Within transition-state theory on rev-vdW-DF2//r2SCAN+rVV10, the reaction Ga(C2H5)3(g) → Ga(C2H5)2* + C2H5* (dissociative adsorption; Ga(C2H5)2 goes to the As atom and C2H5 to the Al atom) at two bonded surface atoms (bare Al and bare As) on bare AlAs(110) surface (1.36 nm² cell) (remark: r2SCAN+rVV10 missed its lab check on barriers; a lower path may exist) is found to have a log10 k_ads→TS (k in s⁻¹) at 400 °C of 10.9, a log10 k_ads→TS (k in s⁻¹) at 550 °C of 11.2 and a log10 k_ads→TS (k in s⁻¹) at 700 °C of 11.4.
Within transition-state theory on HSE06-D3(BJ)//r2SCAN+rVV10, the reaction PH2C(CH3)3(g) → PHC(CH3)3* + H* (dissociative adsorption) at neighbouring atoms of two dimers in one row (bare Si and bare Si) on 2×1-reconstructed clean Si(001) (2.36 nm² cell) (remark: r2SCAN+rVV10 missed its lab check on barriers; the path was followed in a higher electronic state) is found to have a log10 k_ads→TS (k in s⁻¹) at 400 °C of 7.7, a log10 k_ads→TS (k in s⁻¹) at 600 °C of 9.0, a log10 k_ads→TS (k in s⁻¹) at 800 °C of 9.7 and a log10 k_ads→TS (k in s⁻¹) at 1000 °C of 10.3.
Within transition-state theory on rev-vdW-DF2//r2SCAN+rVV10, the etch step (*N)2(*NH)SiF + HF(g) + H2O(g) → (*N)(*NH)SiF2 + *NH + H2O(g) (HF breaking the Si-N back bond (to *N), with H2O as the proton's relay) on a-Si3N4 surface at coverages of 4.3 nm⁻² for NH2 and 4.3 nm⁻² for NH (at the Si that starts bonded to F at 1.61, N at 1.70, N at 1.78 and N at 1.82 Å, whose 1.78 Å bond breaks, 1.16 nm² cell) (remark: r2SCAN+rVV10 missed its lab check on barriers; a lower path may exist; its edge-sharing tetrahedra may be unusually reactive; one patch of a glass that a learned potential made; one site of one small amorphous model; the surface is metastable, as it has a lower form) is found to have a log10 of the elementary-step rate constant in s⁻¹ from the adsorbed state at T = 25 °C of -16.7, a log10 of the elementary-step rate constant in s⁻¹ from the adsorbed state at T = 250 °C of -4.2 and a log10 of the elementary-step rate constant in s⁻¹ from the adsorbed state at T = 600 °C of 2.4.
The reaction GaCH3(g) + H* → GaH(CH3)* (insertion in a surface bond) at a surface Ge atom next to Ge on 2×1-reconstructed silicon (001) surface passivated with hydrogen (2.36 nm² cell) was studied in transition-state theory on rev-vdW-DF2//r2SCAN+rVV10 (remark: not checked against measurements), where its log10 surface reaction rate constant (s⁻¹, from the adsorbed state, 800 °C) equals 9.2 and its log10 surface reaction rate constant (s⁻¹, from the adsorbed state, 1000 °C) equals 9.6.
The reaction O-ZnMe* + O3 → O-Zn(OOOMe)* (oxidant's insertion; following O-H* + ZnMe2 → O-ZnMe* + CH4; the grafted Zn is bonded to one O of the surface) on α-cristobalite SiO2(101) terminated by 4.9 non-geminal single silanol groups per nm² (1.63 nm² cell) was studied in transition-state theory on r2SCAN+rVV10 (remark: not checked against measurements; a spin crossing wasn't calculated; its electronic state is in doubt; one determinant describes ozone poorly; the surface has already gained unpaired spins), where its log10 k_ads→TS (k in s⁻¹) at 100 °C equals 9.9, its log10 k_ads→TS (k in s⁻¹) at 200 °C equals 10.4, its log10 k_ads→TS (k in s⁻¹) at 300 °C equals 10.7 and its log10 k_ads→TS (k in s⁻¹) at 400 °C equals 10.9.
The reaction AsH2C(CH3)3(g) → AsHC(CH3)3* + H* (dissociative adsorption; AsHC(CH3)3 goes to the Ga atom and H to the As atom) at two bonded surface atoms (bare Ga and bare As) on clean (111)A surface of GaAs with 2×2 reconstruction (1.66 nm² cell) was studied in transition-state theory on ωB97M-V//r2SCAN+rVV10 (remark: r2SCAN+rVV10 missed its lab check on barriers), where its log10 k_ads→TS (k in s⁻¹) at 400 °C equals 2.5, its log10 k_ads→TS (k in s⁻¹) at 550 °C equals 4.4 and its log10 k_ads→TS (k in s⁻¹) at 700 °C equals 5.7.
Within transition-state theory on RPBE//r2SCAN+rVV10, the reaction CH3* + H* → CH4(g) (recombinative desorption) at two top atoms that face each other across a trough (Al-CH3 and Sb-H) on otherwise adsorbate-free AlSb(110) surface (1.61 nm² cell) (remark: r2SCAN+rVV10 missed its lab check on barriers) is found to have a log k (base 10, s⁻¹), 400 °C of 4.3, a log k (base 10, s⁻¹), 550 °C of 5.7 and a log k (base 10, s⁻¹), 700 °C of 6.7.
The reaction AsH2C(CH3)3(g) + CH3* → AsHC(CH3)3* + CH4(g) (exchange with a surface group; the molecule's H atom bonds to the surface group's C atom, and the rest of the molecule stays on the surface) at a surface In atom on otherwise clean InP(111)A-2×2 (a neighbouring P bears H, 1.80 nm² cell) was studied in transition-state theory on rev-vdW-DF2//r2SCAN+rVV10 (remark: not checked against measurements), where its log10 k_ads→TS (k in s⁻¹) at 400 °C equals 5.9, its log10 k_ads→TS (k in s⁻¹) at 550 °C equals 7.1 and its log10 k_ads→TS (k in s⁻¹) at 700 °C equals 7.9.
Within transition-state theory on r2SCAN+rVV10, the ligand transfer F* + SiHCl(CH3)2 → Cl* + SiHF(CH3)2, which hands Cl to a top Y atom (originally bonded to 3 O and 3 F) on fluorinated bixbyite Y2O3(111), with 3.1 F per nm² (1.94 nm² cell) (remark: this method missed its lab check on barriers; the reagent may bind far more strongly at the surface's O) is found to have a log10 k_ads→TS (s⁻¹) at 150 °C, adsorbed state as reactant of 0.0, a log10 k_ads→TS (s⁻¹) at 250 °C, adsorbed state as reactant of 2.3 and a log10 k_ads→TS (s⁻¹) at 350 °C, adsorbed state as reactant of 3.9.
The reaction SnH2* → Sn* + H2(g) (elimination from an adsorbed fragment; the group's H leaves with one of its own H atoms) bridging neighbouring atoms of two dimers in one row (Ge and Ge) on clean Ge(001)-(2×1) apart from the reaction site (2.56 nm² cell) was studied in transition-state theory on rev-vdW-DF2//r2SCAN+rVV10 (remark: not checked against measurements; a state with two lone dangling bonds may have a lower, spin-polarized form; the surface rearranged as it relaxed), where its log k (base 10, s⁻¹), 300 °C equals 7.0, its log k (base 10, s⁻¹), 400 °C equals 7.9 and its log k (base 10, s⁻¹), 500 °C equals 8.6.
Within transition-state theory on ωB97M-V//r2SCAN+rVV10, the ligand transfer F* + Hacac → acac* + HF, which hands acac to the added Ga atom (originally bonded to 6 F) on (01-12) GaF3 with one additional GaF3 unit (2.01 nm² cell) (remark: r2SCAN+rVV10 missed its lab check on barriers; a bond has opened before the start, over an unknown barrier; a higher saddle may lie on the way; the barrier may be largely the molecule's release from another site) is found to have a log10 k_ads→TS (s⁻¹) at 150 °C, adsorbed state as reactant of -4.3, a log10 k_ads→TS (s⁻¹) at 250 °C, adsorbed state as reactant of -1.1 and a log10 k_ads→TS (s⁻¹) at 350 °C, adsorbed state as reactant of 1.2.
Within transition-state theory on rev-vdW-DF2//r2SCAN+rVV10, the reaction Cl* + SiH3* → SiH3Cl (ligand's removal by a reducing agent's fragment; following SiH3Cl → SiH3* + Cl*; the grafted Si is bonded to three Cu of the surface) on Cu(111) surface, no adsorbates or surface termination groups (0.88 nm² cell) (remark: not checked against measurements; a lower path may exist) is found to have a log k (base 10, s⁻¹), 100 °C of 0.1, a log k (base 10, s⁻¹), 200 °C of 2.6, a log k (base 10, s⁻¹), 300 °C of 4.2 and a log k (base 10, s⁻¹), 400 °C of 5.4.